Calculated properties

| formula | symmetry | case | lab value | functional | remark | calculated VBM–CBM gap [eV] |
|---|---|---|---|---|---|---|
| WMo | P4/nmm, no. 129 | (100) surface plane, 8.9 Å thick film | - | HSE12s | - | 0.00 |
| Cd3HgSeTe3 | Cm, no. 8 | - | - | HISS | - | 1.12 |
| SmAu2Si2 | I4/mmm, no. 139 | (100) surface plane, 4.3 Å thick film | - | HSE | - | 0.00 |
| Ga2Al3PAs4 | R3m, no. 160 | - | - | HISS | - | 2.31 |
| MgCd4O5 | I4/m, no. 87 | (001) surface plane, 9.2 Å thick film | - | HSE | - | 1.60 |
| copper(II) tantalate (CuTa2O6) | P-1, no. 2 | (100) surface plane, 7.3 Å thick film | bulk CuTa2O6 (phase not stated): band gap 2.4 eV (approximate) | HSEsol | not the ground state | 3.17 |
| SrAgBi | P6_3mc, no. 186 | (11-20) surface plane, 7.3 Å thick film | - | GGA-PBEsol | doubtful: the gap is so narrow that the bands may be crossed or inverted | 0.14 |
| NbVMn2 | P4/mmm, no. 123 | (110) surface plane, 4.1 Å thick film | - | PBEsol+DMFT | - | 0.00 |